BaMg10Au2 (Fmmm) was studied in DFT-r2SCAN, where its L* equals 90, its a* value equals -1, its colour coordinate b* equals 2 and its metric chroma C*ab equals 2.
Ta2Ni4Zn3 (P-3m1) was studied in DFT-r2SCAN, where its bare intraband plasma frequency ħω_p equals 3.53 eV, its lowest bare plasma energy over all polarisations equals 3.46 eV, its lowest volume plasmon energy Ep equals 16.08 eV, its total solar absorptance of an opaque surface equals 46 %, its daylight transmittance of a 10 nm film equals 20 % and its spectral extent of optical hyperbolicity equals 0.00 eV.